Calculated properties

Task: estimate the RPBE//rev-vdW-DF2 result for BH$_3$(ads) → BH$_2$(ads) + H(ads) on Mo(321) at a Br precoverage of 7.2 nm⁻² (slab area 1.11 × 10⁻¹⁴ cm² per cell) (remark: any barrier to entering the layer is left out).
Answer: saddle-point energy with respect to the gaseous reactant -1.62 eV

Task: estimate the r2SCAN+rVV10//rev-vdW-DF2 result for the reaction SiH2Cl2* → SiH2Cl* + Cl* on Si-terminated NbSi2(10-12) precovered with 3.9 N(CH3)2 per nm² (1.53 nm² cell) (remark: the same calculation in rev-vdW-DF2 missed its lab check on clean surfaces' barriers; the barrier may be far too high, as the path may not begin at the reactant's lowest pose; the layer rearranges into a higher form than its reference, and a lower one may exist; getting through the layer probably has a higher barrier; the saddle is mainly another motion than the bond's breaking; further bonds break past the saddle).
Answer: saddle-point energy with respect to the gaseous reactant 0.03 eV

Q: What does r2SCAN+rVV10//rev-vdW-DF2 give for the reaction Rh(CH2CHCH2)(CO)2* → Rh(CH2CHCH2)(CO)* + CO* on Si-terminated MnP-type RhSi(011) (axes b < a < c) precovered with 3.8 CH2CHCH2 per nm² (1.58 nm² cell) (remark: the same calculation in rev-vdW-DF2 missed its lab check on clean surfaces' barriers; the layer has a lower arrangement that the search missed; the layer rearranges into a higher form than its reference, and a lower one may exist; any barrier to entering the layer is left out)?
A: The saddle-point energy with respect to the gaseous reactant is -1.69 eV.

Q: What does optB88-vdW//rev-vdW-DF2 give for the reaction CH3CH(CH3)OH* → CH3CH(CH2)OH* + H* on Ru(0001) precovered with 9.8 CO per nm² (1.02 nm² cell) (remark: the same calculation in rev-vdW-DF2 missed its lab check on clean surfaces' barriers; any barrier to entering the layer is left out)?
A: The saddle-point energy with respect to the gaseous reactant is -0.03 eV.

Task: estimate the r2SCAN+rVV10//rev-vdW-DF2 result for the reaction Mo((CH3)3CN)2(N(CH3)2)2* → Mo((CH3)3CN)2(N(CH3)2)* + N(CH3)2* on Si-terminated tetragonal MoSi2(112) precovered with 1.8 (CH3)3CN per nm² (slab area 1.65 × 10⁻¹⁴ cm² per cell) (remark: the same calculation in rev-vdW-DF2 missed its lab check on clean surfaces' barriers; the barrier may be far too high, as the path may not begin at the reactant's lowest pose; the surface itself rearranges; the layer rearranges into a higher form than its reference, and a lower one may exist).
Answer: saddle-point energy with respect to the gaseous reactant -1.11 eV

Q: What does r2SCAN+rVV10//rev-vdW-DF2 give for the reaction SiH2I2* → SiHI2* + H* on Co/Si-terminated CoSi(100) precovered with 20.5 Co per nm² (1.17 nm² cell) (remark: the same calculation in rev-vdW-DF2 missed its lab check on clean surfaces' barriers; the energy of spin polarization is rev-vdW-DF2's; the saddle is mainly another motion than the bond's breaking; the slab's lower magnetic state isn't used; further bonds break past the saddle)?
A: The saddle-point energy with respect to the gaseous reactant is -1.73 eV.

Task: estimate the optB88-vdW//rev-vdW-DF2 result for the reaction Ir(MeCp)(chd)* → Ir(cyclo[C(CH2)CHCHCHCH])(chd)* + H* on Ir(211) precovered with 5.5 H per nm² (1.82 nm² cell, chd: 1,3-cyclohexadiene) (remark: the same calculation in rev-vdW-DF2 missed its lab check on clean surfaces' barriers).
Answer: saddle-point energy with respect to the gaseous reactant -2.69 eV

Task: estimate the rev-vdW-DF2 result for the reaction Sc(Me-amd)Cp2* → Sc(CH3NC(CH3)NCH2)Cp2* + H* on Al/Sc-terminated Al3Sc(111) precovered with 2.5 CH3CH(CH2)CH3 per nm² (2.03 nm² cell, Me-amd: N,N'-dimethylacetamidinate) (remark: this method missed its lab check on clean surfaces' barriers; any barrier to entering the layer is left out).
Answer: saddle-point energy with respect to the gaseous reactant 0.01 eV